Calculations on Ir2PtNiSi4 [Pm] ((100)-plane biaxial strain: -1.2%) with GGA-PBEsol yield a density of states within about 0.2 eV of the Fermi energy of 0.227 states/eV per atom, an energy difference ΔE with respect to the unstrained lattice of 4.998 meV/atom and a direction-averaged in-plane stress σip (positive for tension) of -4.596 GPa.
Calculations on α-tungsten monoboride ((001)-plane biaxial strain: +0.8%) with r²SCAN yield a density of states within about 0.2 eV of the Fermi energy of 0.282 states/eV per atom, an energy difference ΔE with respect to the unstrained lattice of 2.399 meV/atom and a direction-averaged in-plane stress σip (positive for tension) of 5.001 GPa.
Calculations on PbSi3C2Ge2 [Cm] with GGA-PBE yield a density of states within about 0.2 eV of the Fermi energy of 0.247 states/eV per atom.
Calculations on Ti2CrC2N [I4mm] with SCAN yield a density of states within about 0.2 eV of the Fermi energy of 0.296 states/eV per atom, a spin polarization P close to the Fermi level of 32.78 % and a largest local spin magnetic moment μ_spin of 2.169 μB.
Calculations on AuGaSe2 [P3m1] with r²SCAN yield a density of states within about 0.2 eV of the Fermi energy of 0.285 states/eV per atom and an average Fermi velocity of 2.605 10⁵ m/s.
With WC, we obtain for TiNbO4 [I-4m2] (uniaxial strain ∥ [110]: +1.6%) a density of states within about 0.2 eV of the Fermi energy of 0.637 states/eV per atom, a spin polarization P close to the Fermi level of 39.57 %, a largest local spin magnetic moment μ_spin of 0.315 μB, an energy difference ΔE with respect to the unstrained lattice of 1.420 meV/atom and a uniaxial stress (tension positive) of 2.092 GPa.
With WC, we obtain for NbBSi2 [R3m] ((0001)-plane biaxial strain: +1.5%) a density of states within about 0.2 eV of the Fermi energy of 0.448 states/eV per atom and an average Fermi velocity of 5.069 10⁵ m/s.
Calculations on V4TaC5 [I4/mmm] with MS2 yield a density of states within about 0.2 eV of the Fermi energy of 0.512 states/eV per atom.
Calculations on InAl [R-3m] with SCAN yield a density of states within about 0.2 eV of the Fermi energy of 0.422 states/eV per atom and an average Fermi velocity of 14.27 10⁵ m/s.
Calculations on Y4Pd4AlBi [P4/m] (uniaxial strain ∥ [100]: -1.5%) with GGA-PBE yield a density of states within about 0.2 eV of the Fermi energy of 0.574 states/eV per atom and a uniaxial stress (tension positive) of -1.220 GPa.
Calculations on La2FeAlO6 [R-3] with vdW-DF-cx yield a density of states within about 0.2 eV of the Fermi energy of 0.599 states/eV per atom, a spin polarization P close to the Fermi level of -12.49 % and a largest local spin magnetic moment μ_spin of 3.252 μB.
With GGA-PBEsol, we obtain for rock-salt titanium(III) nitride [Fm-3m] ((110)-plane biaxial strain: +1%) a density of states within about 0.2 eV of the Fermi energy of 0.411 states/eV per atom, an average Fermi velocity of 7.174 10⁵ m/s, an energy difference ΔE with respect to the unstrained lattice of 3.361 meV/atom and a direction-averaged in-plane stress σip (positive for tension) of 5.978 GPa.